Calculated properties

## GaSb-I, under uniaxial strain of +3% in the [110] direction, other dimensions fixed
PBE results
average nearest-neighbor distance ⟨d$_{NN}$⟩: 2.705 Å
shortest center-to-vertex distance in the Ga coordination polyhedron: 2.705 Å
first-shell Ga bond distance (max.): 2.732 Å

## 8H-SiC (P63mc), +1.5% biaxial strain in the (0001) plane, other dimensions held
CHGNet 0.3.0 (machine-learned potential) results
strain energy: 6.725 meV atom⁻¹
mean biaxial stress (tension positive): 6.131 GPa

## Hf1 Se4 V1 (Pc), -0.75% equibiaxial strain in (001)
PBEsol results
electronic DOS in a window of about ±0.4 eV centered on the Fermi energy: 0.441 states/eV per atom
spin polarization near the Fermi level: 69.43 %
largest atomic spin magnetic moment: 1.300 μ_B
strain energy: 1.021 meV atom⁻¹
mean biaxial stress (tension positive): -0.981 GPa

## Ga2 P1 Sb1 (P-4m2)
SevenNet-l3i5 (machine-learned potential) results
bulk modulus: 58 GPa

## Cr2 Lu2 O7 (I4$_1$/amd)
PBE+U results
mean atomic volume: 11.1 Å3/atom

## Si2GeSn (P3m1)
r2SCAN results
lowest optical-branch frequency at the BZ center (negative for an imaginary mode): 60.87 cm^-1

## MoS2, sheet, +1.6% uniaxial strain in its plane, at right angles to a shortest lattice vector
PBE results
calculated bandgap: 1.51 eV

## Al1 Ir1 Ru1 Ti1 (P4mm), -1% uniaxial strain parallel to [110]
r2SCAN results
lowest optical-branch frequency at the BZ center (negative for an imaginary mode): 141.6 cm^-1

## Cl8 N1 W2 (P-1), +2% equibiaxial strain in (001)
rev-vdW-DF2 results
lattice constant a: 6.347 Å
lattice parameter b: 6.410 Å
lattice parameter c: 6.927 Å
density: 3.999 g cm⁻³
average nearest-neighbor distance ⟨d$_{NN}$⟩: 2.193 Å
shortest center-to-vertex distance in the Cl coordination polyhedron: 2.274 Å

## Ag2 Ge1 Li1 (Fm-3m)
PBE results
remark: without LO-TO splitting
highest optical phonon frequency at Γ: 297 cm^-1

## Ag2 Ba2 Bi1 P1 (P-6m2), -0.75% equibiaxial strain in (11-20)
PBEsol results
calculated bandgap: 0.00 eV

## As4 Ba8 H2 O1 (I4/mmm), lattice fixed to that of Ba$_8$Sb$_4$OH$_2$
PBEsol results
calculated bandgap: 0.73 eV

## Al1 Co8 Eu2 Ho1 (P6$_3$/mmc)
PBE+U results
lattice constant a: 5.090 Å
lattice parameter c: 16.52 Å

## GeSiO4 (I-4)
PBEsol results
ε$_s$: 4.5

## Cd2 Mg1 O6 Pb3 (P4mm), 3 GPa
LDA results
remark: doubtful
m$_e$*: 2.62 m_e

## AuBr (P42/ncm)
LDA results
calculated bandgap: 1.35 eV

## Ga2 In2 Se3 Te1 (P3m1)
SevenNet-l3i5+D3(BJ) (machine-learned potential) results
mean atomic volume: 28.5 Å3/atom

## chalcopyrite-type ZnGeP$_2$, +0.5% uniaxial strain parallel to [001]
r²SCAN+D3(BJ) results
m$_e$*: 0.36 m_e

## O6 Pb2 Sn1 Ti1 (Fm-3m), -1.5% equibiaxial strain in (001)
PBE results
m$_h$* (harmonic average over directions): 0.463 m_e

## F12 K3 Rb1 V2 (P-4m2)
r2SCAN results
largest atomic spin magnetic moment: 0.960 μ_B

## Sr2OF2 (Cmmm)
PBEsol results
ΔH$_f$: -3.24 eV per atom

## Al2PSb (R3m)
HSE06 results
calculated lowest direct band-gap energy E$_{dir}$: 1.115 eV

## β-tridymite SiO$_2$, [1-100], [11-20] shear strain component = +4.5%
revPBE+D3(BJ) results
m$_e$*: 3.36 m_e
expt.: SiO2 (amorphous): electron mass = 0.5 m_e (film, tunnelling effective mass, thermally grown thin oxide, Fowler-Nordheim tunnelling)

## graphite (C) (P6$_3$/mmc)
LDA results
elastic stiffness c44: 4.78 GPa
VRH Poisson's ratio: 0.205
expt.: C44 = 4 GPa (graphite, velocity of sound), Poisson's ratio = 0.31 (graphite, polycrystal, 298 K, isotropic graphite, extrapolated to zero porosity)

## simple cubic Bi, 0.5 GPa
WC results
bulk modulus: 56 GPa
expt.: Bi (R-3m) at ambient pressure: bulk modulus = 31 GPa (polycrystal)

## Fe6 Pd1 Pt1 (P4/mmm)
PET-OMat-S (machine-learned potential) results
lowest optical-branch frequency at the BZ center (negative for an imaginary mode): 87.99 cm^-1

## O4 Si1 Ti1 (C2)
MACE-MPA-0 (machine-learned potential) results
VRH shear modulus G: 20.27 GPa
aggregate Young's modulus Y (VRH): 47.87 GPa
VRH Poisson's ratio: 0.181
polycrystalline longitudinal sound velocity: 4.974 km s⁻¹
isotropic aggregate V$_S$: 3.105 km s⁻¹
Θ$_D$ (elastic): 385.6 K

## As1 Ga4 N3 (Pmm2), [010], [100] shear strain component = +1.5%
PBEsol+D3 results
calculated bandgap: 0.00 eV

## Ge1 Sb2 Te4 (I-4m2)
WC results
mean atomic volume: 31.1 Å3/atom

## Ga2 Mn1 O6 Pb1 (P-6m2)
PBE results
electronic DOS in a window of about ±0.2 eV centered on the Fermi energy: 0.140 states/eV per atom
spin polarization near the Fermi level: 8.87 %
largest atomic spin magnetic moment: 3.105 μ_B

## HfZrSe4 (P21/m)
PBEsol results
remark: doubtful
m$_h$* (harmonic average over directions): 0.277 m_e

## C2 Hf1 Ti1 (R-3m)
r2SCAN results
lattice constant a: 3.181 Å
lattice parameter c: 15.52 Å
density: 9.171 g cm⁻³
average nearest-neighbor distance ⟨d$_{NN}$⟩: 2.230 Å